Calculated properties

r²SCAN predicts that La3ZnAl (Cmcm) has a mean atoms-in-molecules (AIM) basin volume for La of 29.1 Å^3, a mean atoms-in-molecules (AIM) basin volume for Zn of 27.4 Å^3 and a mean atoms-in-molecules (AIM) basin volume for Al of 32.2 Å^3.
r²SCAN gives SrMgPt (P-62m) a G of 26.8 GPa, a modulus of elasticity of 69.6 GPa, a Poisson coefficient of 0.30, a volumetric mass density of 7.09 g/cm^3, an incompressibility K of 57.4 GPa and a universal anisotropy factor A_U of 0.61.